Calculated properties

rev-vdW-DF2 predicts that Tl2Sn3Se3Cl2 [Imm2] has a formation enthalpy of -0.68 eV/atom.
r2SCAN gives Rb2ZnSnS4 [I-4] a formation enthalpy of -1.05 eV/atom.
r2SCAN predicts that trigonal Rb2W4O13 [P-3] (nonmagnetic calculation) has a formation enthalpy of -2.37 eV/atom.
r2SCAN predicts that Na2NbVN4 [Pc] has a formation enthalpy of -0.95 eV/atom.